| Compound | Symmetry | System | Method | Remark | Result |
|---|---|---|---|---|---|
| OH-terminated m-HfO2(-111) (terminal OH: 2.3 nm⁻², bridging OH: 2.3 nm⁻²) | - | F atom (in F3S; bonded to S; F-S 1.70 Å) of reacted SF4 (split into F3S (on O) and F (on Hf)), coverage 0.76 per nm² | r2SCAN ΔSCF on r2SCAN+rVV10 geometries | not checked against measurements; other products may be lower | F 1s core-electron binding-energy shift relative to molecular SF4 in the gas phase, F bound to S, mean over 4 atoms -4.01 eV; initial-state contribution to the F 1s core-level shift relative to F bonded to S in gaseous SF4, a mean over 4 such atoms -2.27 eV; final-state part of the F 1s XPS binding-energy shift relative to F bonded to S in isolated SF4, mean over 4 such atoms -1.74 eV |
| 4H-SiC | No. 186 | Ge–F complex (Ge_Si–F_C), 4H polytype, charge +1, on the C site with 4 Si at 1.89 Å and the Si site with 4 C at 1.89 to 1.90 Å, atom: F with 2 Si at 1.79 to 1.80 Å, part of the defect | PBEsol ΔSCF on r2SCAN geometries | such values missed their lab check, which had only other elements | F 1s BE shift referenced to the fluorine-on-carbon defect with charge +1 -0.01 eV |